Simulation summary

compound & space group & system & method & remark & result \\
\hline
La$_{2}$SnI$_{2}$ & P$\bar{3}$m1 & two-dimensional (2D) nanosheet, 2L & rVV10 & - & electron affinity (EA) 4.36 eV \\
Ni$_{6}$CuGe & P$\bar{6}$m2 & point defect Pt$_{Ni}$ (site 1 of 2), 1 out of 18 & MS-PBEl & - & DOS near E$_{F}$ (about ±0.4 eV) 0.887 states/eV per atom; spin polarization P close to the Fermi level -46.77 %; total spin moment per cell 7.504 μB; max. atomic spin moment m$_{s}$ 0.529 μB \\
CoCu$_{7}$ & P2$_{1}$/m & - & DFT-PBEsol & - & DOS near E$_{F}$ (about ±0.4 eV) 0.552 states/eV per atom; spin polarization P close to the Fermi level -36.41 %; G$_{Hill}$ 61.36 GPa; isotropic Young's modulus in the Voigt–Reuss–Hill (VRH) scheme 164.8 GPa; max. atomic spin moment m$_{s}$ 1.406 μB; Poisson's ratio (Hill) 0.343 \\
Ni$_{6}$InSn & P$\bar{6}$m2 & point defect C$_{i}$ (q = 0), 24-site supercell & DFT-PBEsol & - & DOS near E$_{F}$ (about ±0.4 eV) 0.717 states/eV per atom \\
InAl$_{4}$PSb$_{4}$ & I$\bar{4}$ & - & MACE-MPA-0+D3(BJ) (machine-learned potential) & - & elastic tensor component C$_{44}$ 35.19 GPa; Poisson's ratio (Hill) 0.312; theoretical Vickers hardness (H$_{v}$, empirical model) 3.843 GPa; longitudinal wave speed c$_{L}$ in a polycrystal 4.575 km s⁻¹; transverse elastic wave velocity in the polycrystal 2.390 km s⁻¹; Θ$_{D}$ (elastic) 263.4 K \\
Cd$_{2}$GeAs$_{4}$ & Pnma & point defect Sb$_{Ge}$, 1 out of 4 & DFT (LDA) & doubtful: it includes the strain energy of another functional's geometry & ΔE$_{sub}$ 0.74 eV \\
In$_{4}$Ga$_{2}$PAs$_{5}$ & Pm & point defect As$_{Ga}$ (q = 0) (site 1 of 2), pure-element reservoirs, 24-atom supercell & DFT (LDA) & doubtful: it includes the strain energy of another functional's geometry & E$_{f}$ 1.69 eV \\
Al$_{8}$PAs$_{5}$Sb$_{2}$ & Pm & point defect V$_{Sb}$ (q = 0) (site 2 of 2), 64-site supercell & optB88-vdW & - & theoretical ε(lowest unoccupied) − ε(highest occupied) 0.221 eV \\